DFT results

We ran hybrid DFT (HSE06) on Ag on the Hf site in monoclinic HfO2 (P21/c) (total magnetic moment 1 μB for q = 0 and 0 μB for q = -1) (remark: one charge is never the lowest (negative U); from an extrapolated curve; such barriers missed their lab check, and real ones can be far lower) and found that its classical capture barrier from the configuration-coordinate curves (electron capture at charge 0) is 2.09 eV and its Marcus capture barrier (electron capture at charge 0) is 1.98 eV.
When Co on the Ga site in GaN (total magnetic moment 4 μB for q = 0 and 3 μB for q = -1) is calculated with DD-r²SCAN (remark: from an extrapolated curve; such barriers missed their lab check, and real ones can be far lower), the classical capture barrier from the configuration-coordinate curves (hole capture at charge -1) is 0.66 eV.
When a C self-interstitial in 4H-SiC (P63mc) (total magnetic moment 1 μB for q = +1 and 2 μB for q = 0) is calculated with HISS (remark: the spin is unsure; from an extrapolated curve; such barriers missed their lab check, and real ones can be far lower), the classical capture barrier from the configuration-coordinate curves (electron capture at charge +1) is 1.03 eV.
When Au on Si's site next to C on Si's site in diamond cubic Si (Fd-3m) (net spin 1 μB at charge 0 and 2 μB at charge -1) is calculated with DD-r²SCAN (remark: the spin is unsure; from an extrapolated curve; such barriers missed their lab check, and real ones can be far lower), the classical capture barrier from the configuration-coordinate curves (hole capture at charge -1) is 0.63 eV.
When Ir on the Si site in beta-Si3N4 (M_tot = 1 μ_B at q = -2, M_tot = 0 μ_B at q = -3, metastable state at q = -2) is calculated with HISS (remark: the spin is unsure; one vibration describes it poorly; such barriers missed their lab check, and real ones can be far lower), the classical capture barrier from the configuration-coordinate curves (electron capture at charge -2) is 0.33 eV and the Marcus capture barrier (electron capture at charge -2) is 0.02 eV.
We ran DD-r²SCAN on the complex formed by Al on the Zn site and an O vacancy in monoclinic InGaZnO4 (P2/m) (cation-ordered structure, O site coordinated by 3 In + 1 Zn (mean distance 2.12 Å), total magnetic moment 0 μB for q = +3 and 1 μB for q = +2) (remark: one charge is never the lowest (negative U); the pair isn't bound at some charges; such barriers missed their lab check, and real ones can be far lower) and found that its classical capture barrier from the configuration-coordinate curves (hole capture at charge +2) is 1.01 eV.
When Hg on Zr's site in monoclinic ZrO2 (P21/c) (net spin 0 μB at charge 0 and 1 μB at charge -1, in a metastable form at charge 0) is calculated with HISS (remark: a lower electronic state was found; one charge is never the lowest (negative U); the carrier changes its orbital on the way; the host also self-traps holes; from an extrapolated curve; such barriers missed their lab check, and real ones can be far lower), the classical capture barrier from the configuration-coordinate curves (hole capture at charge -1) is 0.06 eV.
When an Al vacancy in AlN (total magnetic moment 2 μB for q = -1 and 1 μB for q = -2) is calculated with DFT (r2SCAN) (remark: from an extrapolated curve; such barriers missed their lab check, and real ones can be far lower), the classical capture barrier from the configuration-coordinate curves (hole capture at charge -2) is 1.58 eV.